{"formula": "In4BSb5", "sg": "Cm", "xc": "HSE06", "density of states within about 0.4 eV of the Fermi level [states/eV per atom]": 0.030}
{"formula": "ErAuPb", "sg": "F-43m", "case": "Al substituting for Pb, 1 in 8", "xc": "GGA-PBEsol", "remark": "doubtful", "density of states within about 0.4 eV of the Fermi level [states/eV per atom]": 2.034}
{"formula": "Nb3Mo3AgAl intermetallic", "sg": "R3", "case": "neutral Ag-site vacancy, 32-atom supercell", "xc": "GGA-PBEsol", "density of states within about 0.4 eV of the Fermi level [states/eV per atom]": 1.003}
{"formula": "Nb10MoW", "sg": "C2/m", "xc": "WC", "density of states within about 0.4 eV of the Fermi level [states/eV per atom]": 1.179}
{"formula": "TaNb2W4Cr intermetallic", "sg": "C2/m", "xc": "HISS+SOC", "density of states within about 0.4 eV of the Fermi level [states/eV per atom]": 0.500}
{"formula": "lanthanum gold arsenide (LaAuAs)", "sg": "P6_3/mmc", "case": "Pt-on-Au substitution, 1 out of 8", "xc": "TM", "density of states within about 0.4 eV of the Fermi level [states/eV per atom]": 0.642}
{"formula": "silver trifluoride", "sg": "Im-3", "case": "Cl-on-F substitution, 1 out of 24", "xc": "r²SCAN", "density of states within about 0.4 eV of the Fermi level [states/eV per atom]": 0.275}
{"formula": "In4NPAs2", "sg": "P-42m", "case": "neutral N vacancy, 32-atom cell", "xc": "HSE06", "density of states within about 0.4 eV of the Fermi level [states/eV per atom]": 0.128}
{"formula": "disilicon carbide", "sg": "P2/m", "xc": "r²SCAN", "density of states within about 0.4 eV of the Fermi level [states/eV per atom]": 0.106}
{"formula": "zirconium titanium nickel silicide (Zr2Ti5NiSi8)", "sg": "Pm", "case": "neutral Si-site vacancy (site 3 of 8), 32-atom supercell", "xc": "GAM", "density of states within about 0.4 eV of the Fermi level [states/eV per atom]": 0.591}
{"formula": "Pd3In7", "sg": "Im-3m", "case": "Bi substituting for Pd, 1 in 12", "xc": "vdW-DF2", "density of states within about 0.4 eV of the Fermi level [states/eV per atom]": 0.409}
{"formula": "Ir3PtB8", "sg": "Fmm2", "xc": "GGA-PBEsol", "density of states within about 0.4 eV of the Fermi level [states/eV per atom]": 0.301, "energy of mixing from IrB2 and PtB2 in the Pmmn structure [meV/atom]": 8.075}
{"formula": "RuFeIr4 intermetallic", "sg": "Pmmm", "xc": "HSE03", "density of states within about 0.4 eV of the Fermi level [states/eV per atom]": 0.768, "spin polarisation near the Fermi level [%]": -4.86, "largest spin moment on one atom [μB]": 3.466}
{"formula": "Ag5Cu2 intermetallic", "sg": "R-3m", "case": "Zn-on-Ag substitution (site 1 of 3), 1 out of 20", "xc": "r²SCAN", "remark": "doubtful", "density of states within about 0.4 eV of the Fermi level [states/eV per atom]": 0.241}
{"formula": "Ag5Cu4 intermetallic", "sg": "P31m", "case": "neutral Ag-site vacancy (next to 6 Ag and 6 Cu), 27-atom supercell", "xc": "r²SCAN", "density of states within about 0.4 eV of the Fermi level [states/eV per atom]": 0.275}
{"formula": "Zr6InAl intermetallic", "sg": "Pm-3", "xc": "r2SCAN+SOC", "density of states within about 0.4 eV of the Fermi level [states/eV per atom]": 1.070}
{"formula": "Mg4CuGa intermetallic", "sg": "I422", "case": "Cd-on-Mg substitution, 1 out of 16", "xc": "GGA-PBEsol", "density of states within about 0.4 eV of the Fermi level [states/eV per atom]": 0.375}
{"formula": "Ba2Ag3ZnAl4", "sg": "P-4m2", "case": "neutral Ba vacancy, 40-atom cell", "xc": "GGA-PBEsol", "density of states within about 0.4 eV of the Fermi level [states/eV per atom]": 0.602}
{"formula": "Fe2NiAl3 intermetallic", "sg": "P4/mmm", "xc": "GGA-PBEsol", "density of states within about 0.4 eV of the Fermi level [states/eV per atom]": 0.799, "spin polarisation near the Fermi level [%]": -37.71, "largest spin moment on one atom [μB]": 0.480}
{"formula": "Ti6NiBi2 intermetallic", "sg": "P31m", "xc": "GGA-PBEsol", "density of states within about 0.4 eV of the Fermi level [states/eV per atom]": 1.014}
{"formula": "Pt2Cu3", "sg": "P42/m", "case": "Au substituting for Pt, 1 in 12", "xc": "r²SCAN", "density of states within about 0.4 eV of the Fermi level [states/eV per atom]": 0.526}
{"formula": "Fe3Co2Ni7 intermetallic", "sg": "Pm", "xc": "GGA-PBEsol", "density of states within about 0.4 eV of the Fermi level [states/eV per atom]": 0.820, "spin polarisation near the Fermi level [%]": -47.58, "largest spin moment on one atom [μB]": 2.782}
{"formula": "MnFe2Pt2Ni intermetallic", "sg": "P4/mmm", "case": "Al-on-Fe substitution (site 3 of 3), 1 out of 16", "xc": "GGA-PBEsol", "remark": "not the ground state", "density of states within about 0.4 eV of the Fermi level [states/eV per atom]": 0.998, "spin polarisation near the Fermi level [%]": -31.27, "net spin moment of the cell [μB]": 78.97, "largest spin moment on one atom [μB]": 3.247}
{"formula": "Mn3Se4Te2", "sg": "P3m1", "xc": "r²SCAN", "density of states within about 0.4 eV of the Fermi level [states/eV per atom]": 0.342, "spin polarisation near the Fermi level [%]": 70.35, "largest spin moment on one atom [μB]": 3.570}